r2SCAN+rVV10 predicts that MnSnTe2 (R-3m) has a formation enthalpy of -0.37 eV/atom.
r2SCAN+rVV10 gives Sc4AsS4 (I4/m) a shear modulus of 55 GPa and a modulus of elasticity of 135 GPa.
r2SCAN meta-GGA predicts that Zr30BeIn4CBi18 (P31m) has a formation energy with respect to competing phases of 20 meV atom⁻¹.
HSEsol predicts that HgTiO3 (C2/m) has a formation enthalpy of -2.09 eV/atom.
a fit to the RPA's screening (on r2SCAN's bands) predicts that Sr3Cd2P2Se2 (R-3m) has an inverse screening length of 1.21 Å⁻¹.
the study of adsorption in HSE06 (starting from r2SCAN's structures) gives a Pb3O4(1 1 0) slab (P42/mbc) an energy of adsorption of OH from the Heyd–Scuseria–Ernzerhof (HSE06) functional of 1.99 eV.
r2SCAN+rVV10 predicts that LiPdH (P4/mmm) has a formation enthalpy of -0.39 eV/atom.
a hydrogen-like model (on r2SCAN+rVV10's band mass) gives hydrogen at an interstitial site (H_{i}) in MgHg3Te4 (P-43m) (remark: a hydrogen-like estimate) an ionization energy of the deepest defect level, measured from the nearer band edge of 0.00 eV and a donor transition level below the conduction band minimum of 0.00 eV.
HSE06 hybrid DFT gives Ge5Si11 (P1) a computed band-gap energy of 1.07 eV.
r2SCAN meta-GGA predicts that a Re2Al(1 0 5) slab (I4/mmm) has an electron work function of 4.57 eV.
r2SCAN meta-GGA predicts that a Rb2Zn3O4(1 1 0) slab (C2/c) has an IP of 2.84 eV.
r2SCAN meta-GGA gives a Zr5Ge2(1 1 -3) slab (C2/c) a specific surface energy of 1.81 J m⁻².
r2SCAN meta-GGA gives Mn8AlSi7N16 (P-4) a formation enthalpy of -1.03 eV/atom.
r2SCAN meta-GGA predicts that MnAl2Ge (P4/nmm) has an average volume per atom of 15.1 Å³/atom.
r2SCAN meta-GGA gives Ca4Y2InO4 (I4/mmm) a surface energy for the energetically favored orientation and termination of 0.79 J m⁻².
HSE06 hybrid DFT predicts that Cs4BeGa3Ti3O12(AsO4) (P1) has a formation enthalpy of -2.37 eV/atom.
r2SCAN+rVV10 gives Cs3Nb9Sb7 (Pmm2) a formation enthalpy of -0.18 eV/atom.
r2SCAN+rVV10 gives a GaSn2Bi(1 1 4) slab (I-42d) a specific surface energy of 0.64 J m⁻².
r2SCAN+D4 predicts that Bi6Te2S (P-3m1) has a ρ_calc of 8.44 g/cm^3, a formation energy with respect to competing phases of 7 meV atom⁻¹ and an electronic density of states at the Fermi level N(E_F) of 0.04 per eV per atom.
HSE06 hybrid DFT gives CsNbTeO6 (Imma) a magnetic moment per atom of 0.00 Bohr magnetons per atom.
r2SCAN meta-GGA gives In2(CN2)3 (C2) a magnetic moment per atom of 0.00 Bohr magnetons per atom.
r2SCAN meta-GGA predicts that D019 WCo3 has a ρ_calc of 13.02 g/cm^3, a formation energy with respect to competing phases of 93 meV atom⁻¹, a cohesive energy of 5.45 eV/atom and an electronic density of states at the Fermi level N(E_F) of 0.67 per eV per atom.
r2SCAN+rVV10 predicts that a Cs2NH2(2 0 1) slab (C2) has a specific surface energy of 0.12 J m⁻².
r2SCAN meta-GGA gives Mn2Ga5 (P4/mbm) (elements: metals) a lowest antisite pair formation energy of 1.65 eV.
r2SCAN meta-GGA predicts that a NaTaPd6(3 1 0) slab (P4/mmm) has a specific surface energy of 1.53 J m⁻².
r2SCAN meta-GGA predicts that GaN (P42/mnm) has a magnetic moment per atom of 0.00 Bohr magnetons per atom.
r2SCAN meta-GGA predicts that IrCu2Zn5 (P4/mmm) has a shear modulus of 42 GPa and a modulus of elasticity of 114 GPa.
r2SCAN+rVV10 predicts that Ag2MgGeSe4 (P-42m) has an average volume per atom of 25.4 Å³/atom.
r2SCAN meta-GGA predicts that BaScZr2N4 (R-3m) has an average volume per atom of 13.7 Å³/atom.
r2SCAN+U+rVV10 gives Cu17Al16Si4O42 (Cm) (remark: the magnetic order is undecided) a magnetic moment per atom of 0.04 Bohr magnetons per atom.
r2SCAN+U gives orthorhombic perovskite LaGaO3 a ρ_calc of 7.21 g/cm^3 and a formation energy with respect to competing phases of -16 meV atom⁻¹. Measurements on it find a density of 7.208 g/cm³ (perovskite, from unit-cell volume).
r2SCAN meta-GGA gives Pr4Ni25 (R-3m) a ρ_calc of 8.82 g/cm^3, a formation energy with respect to competing phases of 40 meV atom⁻¹ and an electronic density of states at the Fermi level N(E_F) of 0.84 per eV per atom.